First-principles data

compound	space group	theory	lowest optical phonon at the zone centre (negative if imaginary) [cm⁻¹]
In₂PSb	P4̄m2, no. 115	PBE+D3(BJ)	45.03
Al₅P₄As	I4̄, no. 82	DFT-PBEsol	133.8